Calculated properties

wet-etch step in which HF in water breaks the Hf-O bond of the HfO2 cluster model Hf(OH)3-OHf(OH)3, no additional explicit H2O molecules, 1 mol/L etchant, path in which the incoming group first binds to the metal
functional: PBE0-D3(BJ)/SMD//B3LYP-D4
remark: this method missed its lab check; the metal has fewer neighbors than in many solids, so may react far more easily than its film; the metal may hold too few waters; ωB97M-V's barriers on metals are below measured ones; forms with a further bridge, which can be much lower, were left out
overall free-energy barrier ΔG‡ (25 °C, largest climb from the reactants or any earlier minimum): 60.9 kJ mol⁻¹
log₁₀(k_TST/s⁻¹) per bond (25 °C, [etchant] = 1 M): 2.1

wurtzite AlN [#186], Be_Al–H_i complex, defect charge 0, point group C3v
functional: RPBE at r2SCAN's lattice
H–N bond length at the defect: 1.020 Å
d(H···N) from the defect H to the closest acceptor it faces: 2.424 Å
average distance between the defect Be atom and 3 neighboring N atoms: 1.714 Å